Crystal & Case & Functional & Remark & Result \\
\hline
gaseous SiMe(CF3)⁻ & doublet, anion of: methyl(trifluoromethyl)silicon & ωB97X-D3(BJ) & - & minimum Si–C distance between central atom and ligand 1.950 angstrom; longest Si(center)–C(ligand) distance 1.993 angstrom; C–Si–C interatomic angle 93 degrees \\
gaseous SiMe2(iBu) & name: isobutyldimethylsilicon & ωB97X-D3(BJ) & - & minimum Si–C distance between central atom and ligand 1.882 angstrom; longest Si(center)–C(ligand) distance 1.888 angstrom; smallest C–Si–C valence angle 109 degrees; maximum C-Si-C angle 110 degrees \\
gaseous SiMe3(CH2Ph)⁺ & doublet, cation of: (benzyl)trimethylsilane & ωB97X-D3(BJ) & - & minimum Si–C distance between central atom and ligand 1.853 angstrom; longest Si(center)–C(ligand) distance 2.037 angstrom; smallest C–Si–C valence angle 101 degrees; maximum C-Si-C angle 114 degrees \\
gaseous SiCpF3 & name: (cyclopentadienyl)trifluorosilane & ωB97X-D3(BJ) & - & minimum Si–C distance between central atom and ligand 1.849 angstrom; longest Si(center)–C(ligand) distance 3.524 angstrom; central atom–ligand distance d(Si–F) 1.579 angstrom; smallest Cp(centroid)–Si–F angle 88 degrees; maximum Cp–Si–F angle 122 degrees; smallest F–Si–F valence angle 107 degrees \\
gaseous SiMe3I⁻ & doublet, in loosely held pieces, anion of: iodotrimethylsilane & ωB97X-D3(BJ) & the ion is at best metastable & minimum interatomic separation between Si and C 1.877 angstrom; Si–I distance 4.302 angstrom \\